Sc$_{2}$O$_{2}$S (P6$_{3}$/mmc, #194) by PBEsol, with the gap widened to HSE06's → electronic permittivity with the gap widened to HSE06's 5.5, static permittivity with the gap widened to HSE06's 17.2